RuZn2 intermetallic (space group P4/mmm, #123) | HSE06 | mean atomic volume: 17.2 Å^3/atom